Simulation summary

According to HSE06, the (010) surface of MgCdHgTe3 in Cm (4.6 Å film) has a surface energy of 0.2 J m-2.
At the PBEsol level, a neutral Y vacancy (next to 1 Ge and 6 Pd) in Y4Pd3Ge in Pmm2 (32-atom cell) shows a density of states N(E) averaged over approximately EF ± 0.4 eV of 0.614 states/eV per atom.
At the PBEsol level, Ba6Sr2Mg in Cm shows an E_f of 0.0 eV per atom.
According to SG4, Sc6ZnAl5 in Cmmm has a density of states N(E) averaged over approximately EF ± 0.4 eV of 0.520 states/eV per atom.
At the r2SCAN+SOC level, Te substituting for S in Y4SnN2S in P-6m2 (1 in 4) shows a substitutional energy of 2.7 eV.
At the r²SCAN level, Mo substituting for In in 3R-CuInO2 (1-in-7 replacement) shows a total spin magnetic moment of the cell of 3 μB and a highest spin magnetic moment among all atomic sites of 2.489 μB.
According to PBEsol, a Fe2AlSi(1 1 0) slab in P4/mmm (15.7 Å thick layer) has a net magnetization of 0.3 μB per atom.
According to GAM, a (110) slab of FeSi2 (≈8-Å-thick layer) has a work function φ of 4.7 eV.
According to PBEsol, Pd2CuIn4 in R-3m has a density of states N(E) averaged over approximately EF ± 0.2 eV of 0.418 states/eV per atom, a VRH shear modulus G of 15.09 GPa, an isotropic Young's modulus in the Voigt–Reuss–Hill (VRH) scheme of 42.82 GPa, an elastic stiffness c11 of 94.93 GPa, an elastic stiffness c12 of 84.39 GPa and an elastic stiffness c13 of 77.80 GPa.
According to HISS, the (010) surface of Bi2O3 in Pbcn (10.4 Å film) has an electron affinity (EA) of 2.0 eV.
At the LDA level, the (101) surface of Tl2SeI4 in I4/mmm (11.7 Å film) shows an electron affinity (EA) of 4.2 eV.
According to r²SCAN, Ti4CrN5 in R-3m has a density of states N(E) averaged over approximately EF ± 0.4 eV of 0.371 states/eV per atom, a spin polarization near the Fermi level of -7.97 % and a highest spin magnetic moment among all atomic sites of 2.479 μB.
According to r2SCAN+rVV10, Fe substituting for Sn (site 2 of 4) in HfSn4S2Se8 in P3m1 (1 in 12) has a total spin magnetic moment of the cell of 2 μB and a highest spin magnetic moment among all atomic sites of 2.355 μB.
According to HSE06, neutral antisite W on the Mo sublattice (site 2 of 3) in WMo3Se2Te6 in Cm (pure-element reservoirs, 24-atom supercell) (remark: doubtful: it includes the strain energy of another functional's geometry) has a formation energy E_f of 0.5 eV.
At the PBEsol level, ScNb2O6 in P2_1/c shows a lowest zone-centre optic mode frequency (negative when imaginary) of 97.70 1/cm.
According to HSEsol, Mn2GeI6 in P-31m (remark: not the ground state) has a net magnetization of 1.1 μB per atom.
At the HSE06 level, Pb3Zn2S5 in C2/m shows an a-axis length of 15.72 Å, a b lattice parameter of 4.141 Å, a lattice parameter c of 10.23 Å, a ρ of 5.936 g/cc, a mean nearest-neighbour (NN) spacing of 2.458 Å and a conventional unit cell angle β of 130.0 degrees.
At the SCAN level, Sn2STe in Pmc2_1 (remark: doubtful: it includes the strain energy of another functional's geometry) shows an E_f of -0.3 eV per atom.
At the N12 level, F substituting for N (site 2 of 4) in Zr7C3N4 in Cm (1-in-12 replacement) shows a density of states N(E) averaged over approximately EF ± 0.4 eV of 0.259 states/eV per atom.
According to r2SCAN-L, the neutral Ni vacancy in Rh3NiB2 in C2/m (36 atoms/cell) has a density of states N(E) averaged over approximately EF ± 0.4 eV of 0.645 states/eV per atom.
According to PBEsol, CsTlO2 in R-3m has a mean atomic volume of 18 A^3/atom.
According to HSE06, a Ta2Ti3C5(0 1 0) slab in Immm (6.5 Å thick layer) has a work function φ of 3.7 eV.
At the r²SCAN level, neutral antisite Sr on the Pt sublattice in Sr2CoPtN in P4/mmm (pure-element reservoirs, 30-atom supercell) shows a formation energy E_f of 2.2 eV.
According to r²SCAN, Sc2VAsO8 in I-4m2 (remark: doubtful: two programs disagree under PBEsol) has an orientationally averaged effective hole mass (harmonic average) of 3.555 mₑ.